Computed values

Sc3GaO [Pm-3m, #221], neutral V_O, supercell size: 40 atoms, reference: pure elements / DFT-PBEsol / formation energy E_f: 6.88 eV
FeOBr [P2/c] / DFT-HSE06 / calculated largest gap near EF: 2.704 eV / calculated energy separation between the highest filled and lowest empty states: 2.704 eV / maximum site-projected spin moment: 4.011 Bohr magnetons
Hf6HgBi2 [P-62m] / DFT-HSE06 / mean atomic volume: 22.7 Å^3/atom
Sc7Rh2Se2 [Imm2, #44] / DFT-PBEsol / lowest zone-center optical phonon frequency (negative if imaginary): 72.65 cm^-1